Simulation summary

When the (131) facet of Mn<sub>3</sub>Al<sub>2</sub>B<sub>2</sub> (space group Cmmm, no. 65) is calculated with DFT-r2SCAN, the work function is 4.38 eV.

We ran DFT-r2SCAN on the (113) facet of Pt<sub>4</sub>Si (space group P4/nmm, no. 129) and found that its work function is 5.49 eV.

We ran DFT-r2SCAN on the (203) surface of ThMg (space group P4/nmm) and found that its work function is 3.63 eV.

When the (102) facet of CoPdSn<sub>4</sub> (space group P4/mmm, no. 123) is calculated with DFT-r2SCAN, the work function is 4.36 eV.

When the (114) surface of Sr2Pd4As3 (space group I-4m2) is calculated with DFT-r2SCAN, the work function is 3.91 eV.

When the (10-10) facet of NiAs-type IrSn is calculated with DFT-r2SCAN, the work function is 4.50 eV.

We ran r²SCAN+rVV10 on the (01-15) facet of Sb<sub>3</sub>Te<sub>2</sub> (space group R-3m, no. 166) and found that its work function is 4.63 eV.

We ran DFT-r2SCAN on the (112) facet of Zr<sub>4</sub>FePt (space group I422, no. 97) and found that its work function is 3.77 eV.

When the (101) facet of Y<sub>4</sub>Pd<sub>3</sub>Ga<sub>16</sub> (space group P4/mmm, no. 123) is calculated with DFT-r2SCAN, the work function is 4.13 eV.

When the (023) facet of ZrTi<sub>2</sub>N<sub>4</sub> (space group Cmcm, no. 63) is calculated with DFT-r2SCAN, the work function is 5.72 eV.

When the (010) facet of ZrTi<sub>2</sub>Sb (space group Cmcm, no. 63) is calculated with DFT-PBEsol, the work function is 3.23 eV.

When the (10-17) facet of Nb<sub>4</sub>Ru (space group R-3m, no. 166) is calculated with DFT-r2SCAN, the work function is 3.77 eV.

We ran DFT-r2SCAN on the (010) surface of Mn2CoSn3 (space group Cmmm) and found that its work function is 4.28 eV.

When the (010) facet of PtGe<sub>2</sub> (space group Pnnm, no. 58) is calculated with DFT-r2SCAN, the work function is 4.65 eV.

When the (111) facet of Ta<sub>4</sub>SiB (space group P4/mcc, no. 124) is calculated with DFT-r2SCAN, the work function is 3.86 eV.

When the (10-10) facet of AgVS<sub>2</sub> (space group P6<sub>3</sub>/mmc, no. 194) is calculated with DFT-r2SCAN, the work function is 4.66 eV.